DFT results

crystal & symmetry & case & theory & κ$_{L}$ along a in a single 100 nm grain [W/mK] & intragranular κ$_{lat}$ along the b axis (grain size 100 nm) [W/mK] & lattice thermal conductivity along the c axis within a single 100 nm grain [W/mK] \\
\hline
HZO & I4$_{1}$md, #109 & 300 K & r²SCAN & 8.2 & 8.2 & 11 \\
Ag$_{2}$CdSiSeS$_{3}$ & Cm, #8 & 300 K & r²SCAN & 0.50 & 0.46 & 0.43 \\